Simulation summary

Si(111) with an on-top H monolayer (one per top Si) plus an additional 3.5 HF per nm², recoil ejection of SiH2F from the surface, kick along the outward normal to the group SiH2F as a whole, which has 1 Si-Si bond to the surface and whose Si lies 0.64 Å below the highest atom, 1.15 nm² cell at 0 K, one trajectory after a recoil of 4.737 eV | r²SCAN molecular dynamics | force pulling the SiH₂F fragment back toward the surface at 13.3 fs: 1.99 eV/Å | force pulling the SiH₂F fragment back toward the surface at 26.8 fs: 2.04 eV/Å | force pulling the SiH₂F fragment back toward the surface at 41.8 fs: 1.88 eV/Å | force pulling the SiH₂F fragment back toward the surface at 61.3 fs: 1.66 eV/Å | force pulling the SiH₂F fragment back toward the surface at 91.3 fs: 0.98 eV/Å | force pulling the SiH₂F fragment back toward the surface at 139.3 fs: 0.12 eV/Å